When Mn₃ReAl₂ (Amm2) is calculated with DFT-r2SCAN, the average bond length from Re to its 8 closest atoms is 2.507 Å.